Crystal	Space group	Theory	Result
Zr3O2 (zirconium oxide)	R-3c	r²SCAN	absolute value of the nuclear quadrupole coupling constant of oxygen 0.877 MHz; maximum oxygen nuclear quadrupole resonance (NQR) frequency 0.263 MHz
intermetallic Ba3Pd2Ag	R-3c	r²SCAN	absolute value of the nuclear quadrupole coupling constant of palladium 228 MHz; maximum palladium nuclear quadrupole resonance (NQR) frequency 68.5 MHz; principal EFG component Vzz at the Ag site -18.2 ×10²¹ V/m²; electric field gradient asymmetry η at the silver nucleus 0.00
CsAg2TaTe4	Ama2	r2SCAN+rVV10	absolute value of the nuclear quadrupole coupling constant of tantalum 309 MHz; maximum tantalum nuclear quadrupole resonance (NQR) frequency 60.4 MHz
Pd8In2As (palladium indium arsenide)	Immm	r²SCAN	absolute value of the nuclear quadrupole coupling constant of arsenic 87.6 MHz; maximum arsenic nuclear quadrupole resonance (NQR) frequency 45.7 MHz
Ca2Pd2ZnAl	Ibam	r²SCAN	absolute value of the nuclear quadrupole coupling constant of palladium 11.3 MHz; maximum palladium nuclear quadrupole resonance (NQR) frequency 3.10 MHz; principal EFG component Vzz at the Zn site 1.38 ×10²¹ V/m²; electric field gradient asymmetry η at the zinc nucleus 0.21; absolute value of the nuclear quadrupole coupling constant of zinc 4.07 MHz; maximum zinc nuclear quadrupole resonance (NQR) frequency 1.21 MHz
CsBaPTe4	P21/m	r2SCAN+rVV10	absolute value of the nuclear quadrupole coupling constant of barium 36.4 MHz; maximum barium nuclear quadrupole resonance (NQR) frequency 18.2 MHz; principal EFG component Vzz at the P site 0.98 ×10²¹ V/m²; electric field gradient asymmetry η at the phosphorus nucleus 0.03
CsCo2PaO6 (cesium cobalt protactinium oxide)	Cmcm	r2SCAN+U	absolute value of the nuclear quadrupole coupling constant of cobalt 89.7 MHz; maximum cobalt nuclear quadrupole resonance (NQR) frequency 18.0 MHz
intermetallic ScNiZn3	Pm-3m	r²SCAN	absolute value of the nuclear quadrupole coupling constant of nickel 3.46 MHz; maximum nickel nuclear quadrupole resonance (NQR) frequency 1.73 MHz